clean copper (100) surface, reaction C4H9S* → C4H9* + S* at a full inhibitor layer of butanethiol (bound by BuSH → C4H9S* + ½ H2; 5.9 per nm²), 1.01 nm² cell
functional: transition-state theory on rev-vdW-DF2//r2SCAN+rVV10
remark: r2SCAN+rVV10 missed its lab check on layers' densities and losses; the products may lie far above their lowest places; with estimated vibrations
base-10 logarithm of the reverse rate coefficient in s⁻¹ at 250 °C: 8.7